| Formula | Symmetry | System | Theory | Result |
|---|---|---|---|---|
| monoclinic In6PSb5(100) | #5 | 13.6 Å film | HSE06 | ionization potential 4.93 eV |
| BaGa2Se4 | Cccm | S substituting for Se (site 1 of 2), 1 in 16 | MACE-MPA-0 (machine-learned potential) | substitution energy -0.07 eV |